First-principles data

Task: estimate the r²SCAN+rVV10 result for C14H26Cl4Hg2N2O4P2S2 (P-1).
Answer: magnitude of CQ(Hg) 272 MHz and highest ν_NQR(Hg) 144 MHz

Q: What does DFT (r2SCAN) give for the Mössbauer signal from 197Au nuclei in AuF (I4_1/amd, #141)?
A: The electric quadrupole splitting at the gold nucleus is -1.08 mm/s, the principal component of the electric field gradient at the gold site is -9.19 ×10²¹ V/m² and the ηQ(Au) is 0.84.

Task: estimate the r²SCAN with spin–orbit coupling result for mobile electrons in Sb4O5Br2 (P2_1/c, #14).
Answer: maximum PF/τ at 600 K 19 ×10¹⁰ W/(m K² s)

Task: estimate the DFT (r2SCAN) result for Fr3ZnF6 (Fm-3m).
Answer: principal component of the electric field gradient at the zinc site 0.00 ×10²¹ V/m²

Task: estimate the DFT (r2SCAN) result for a neutral In vacancy in Y2Pd2In (P4/mbm) (In-rich) (remark: ends as Pd on In's site beside a vacancy of Pd).
Answer: net moment change 0.0 μ_B

Task: estimate the DFT (r2SCAN) result for BaAu2(SO4)4 (C2/m).
Answer: rms displacement u_rms of Ba along [100] at T = 298 K 0.138 angstrom, u_rms(Ba) along b at 298 K 0.110 angstrom, √⟨u_c²⟩ of Ba at 298 K 0.134 angstrom, rms displacement u_rms of Au along [100] at T = 298 K 0.141 angstrom, u_rms(Au) along b at 298 K 0.090 angstrom and √⟨u_c²⟩ of Au at 298 K 0.139 angstrom

Task: estimate the r²SCAN with spin–orbit coupling result for orthorhombic CuS (remark: The undoped crystal's own electrons and holes change the coefficient by 10 μV/K or more up to 10²¹ per cm³ at 300 K, up to 10²¹ at 600 K and up to 10²¹ at 900 K, and the second set's often at heavier doping and lower temperature too. Those values hang on the overlap, and on giving electrons and holes the same relaxation time. r2SCAN can close a real gap. HSE06 gives these bands no gap).
Answer: intrinsic c-axis thermopower at 300 K 8 uV/K

Q: What does r²SCAN+rVV10 give for KAuPaTe4 (P2_1/m, #11)?
A: The principal component of the electric field gradient at the gold site is -18.5 ×10²¹ V/m² and the ηQ(Au) is 0.87.

Task: estimate the r²SCAN+rVV10 with HSE06 band edges result for a manganese atom occupying a gallium lattice site in Ag2InGaSe4 (I-4, #82) (remark: further charges may be stable).
Answer: (−1/0) acceptor level above the valence band 0.57 eV and (−1/0) acceptor level below the conduction band 0.62 eV

Q: What does DFT (r2SCAN) give for ScTaMn4 (R3m, #160)?
A: The B0 is 80 GPa.

Task: estimate the DFT (r2SCAN) result for the Mössbauer signal from 197Au nuclei in Ag2AuF8 (C2/m, #12).
Answer: electric quadrupole splitting at the gold nucleus 0.28 mm/s, principal component of the electric field gradient at the gold site 2.36 ×10²¹ V/m² and ηQ(Au) 0.87

Task: estimate the DFT (r2SCAN) result for CaZnSiO4·H2O (Cc, #9) (at 600 K).
Answer: heat-capacity-weighted anharmonic linewidth (% of frequency) 6.1

Q: What does DFT (r2SCAN) give for Ti2V2Ni (I4/mmm, #139)?
A: The logarithmic volume derivative of the magnetic moment is 16.1 and the bulk modulus of elasticity is 113 GPa.

Q: What does hybrid DFT (HSE06) give for CoF3 (P3121)?
A: The calculated minimum direct band gap is 4.30 eV.

Q: What does r²SCAN with spin–orbit coupling give for TiMn2C (P4/nmm)?
A: The magnetic anisotropy energy density is -0.97 MJ/m³ and the magnetic anisotropy energy (MAE) is -0.15 meV per magnetic atom.

Task: estimate the r²SCAN with spin–orbit coupling result for MnCo3 (Pmmn, #59).
Answer: magnetic anisotropy energy density 0.24 MJ/m³, magnetic anisotropy energy (MAE) 0.017 meV per magnetic atom, anisotropy field 0.26 T, magnetic hardness parameter √(K/(μ₀M_s²)) 0.24 and theoretical maximum energy product 417 kJ/m³

Task: estimate the DFT (r2SCAN) result for PdPtGe2 (P2_1/m, #11).
Answer: principal component of the electric field gradient at the platinum site 6.56 ×10²¹ V/m² and ηQ(Pt) 0.28

Task: estimate the r²SCAN+rVV10 result for Be(0001) on KBr(110) (rock salt structure) (remark: this method failed a lab check: a work of adhesion's change between two substrates).
Answer: separation work 0.27 J/m^2

Task: estimate the r²SCAN with HSE06 band edges result for interstitial Cd in MgCdO2 (R3m) (remark: further charges may be stable).
Answer: (+1/+2) double donor level below the conduction band 0.24 eV, (0/+1) donor level above the valence band 2.12 eV and (0/+1) donor level below the conduction band 0.06 eV

Q: What does r²SCAN with spin–orbit coupling give for CrNi14Ga (P4/mmm)?
A: The magnetic anisotropy energy density is 0.047 MJ/m³ and the magnetic anisotropy energy (MAE) is 0.0039 meV per magnetic atom.

Task: estimate the DFT (r2SCAN) result for YRhPdAu (Pmmm, #47).
Answer: principal component of the electric field gradient at the gold site -15.1 ×10²¹ V/m², ηQ(Au) 0.46, magnitude of CQ(Au) 199 MHz and highest ν_NQR(Au) 103 MHz

Task: estimate the HSE06 with spin–orbit coupling result for 2H-WSe2.
Answer: undoped Seebeck coefficient at 600 K in the density-of-states scattering model 203 uV/K

Task: estimate the DFT (r2SCAN) result for Sr2NiPt (Amm2).
Answer: principal component of the electric field gradient at the platinum site 13.2 ×10²¹ V/m² and ηQ(Pt) 0.65

Q: What does HSE06 with spin–orbit coupling give for p-type carriers in alpha-CsHF2 (I4/mcm, #140)?
A: The absolute Seebeck coefficient S(T = 600 K) at doping level N = 1e+18 cm⁻³ is 803 uV/K, the absolute Seebeck coefficient S(T = 600 K) at doping level N = 1e+19 cm⁻³ is 605 uV/K, the absolute Seebeck coefficient S(T = 600 K) at doping level N = 1e+20 cm⁻³ is 408 uV/K and the absolute Seebeck coefficient S(T = 600 K) at doping level N = 1e+21 cm⁻³ is 222 uV/K.

Task: estimate the hybrid DFT (HSE06) result for YZnF6 (Fm-3m).
Answer: calculated bandgap energy 0.44 eV

Q: What does DFT (r2SCAN) give for Pd2PtZn5 (I4/mmm, #139)?
A: The principal component of the electric field gradient at the platinum site is -6.02 ×10²¹ V/m² and the ηQ(Pt) is 0.00.

Task: estimate the DFT (r2SCAN) result for TiNbGe (P4/nmm, #129).
Answer: Curie–Weiss temperature -28 K

Q: What does r²SCAN with HSE06 band edges give for a cobalt atom occupying a zirconium lattice site in La2Zr2O7 (Fd-3m, #227) (in the growth that favours it most) (remark: further charges may be stable)?
A: The formation energy E_f of the defect with charge +3 for a Fermi level at the top of the valence band is -1.67 eV, the formation energy E_f of the defect with charge +2 for a Fermi level at the top of the valence band is -0.79 eV and the formation energy E_f of the defect with charge +1 for a Fermi level at the top of the valence band is 0.18 eV.

Q: What does hybrid DFT (HSE06) give for AgPdTeO6 (P-31c, #163)?
A: The calculated bandgap energy is 0.29 eV.

Q: What does r²SCAN with spin–orbit coupling give for HfZr2Fe9 (R-3m, #166)?
A: The magnetic anisotropy energy density is -0.65 MJ/m³.

Q: What does hybrid DFT (HSE06) give for the carbon vacancy in LiCa2C3H (P4/mbm, #127) (site 2d at 0 0.5 0)?
A: The (+1/+2) double donor level above the valence band is 1.00 eV, the (+1/+2) double donor level below the conduction band is 0.99 eV, the (0/+1) donor level above the valence band is 1.19 eV, the (0/+1) donor level below the conduction band is 0.80 eV, the (−1/0) acceptor level above the valence band is 1.62 eV and the (−1/0) acceptor level below the conduction band is 0.38 eV.

Task: estimate the HSE06 with spin–orbit coupling result for HgCdSe2 (P3m1).
Answer: intrinsic S at 300 K -684 uV/K, intrinsic S at 600 K -343 uV/K and intrinsic S at 900 K -231 uV/K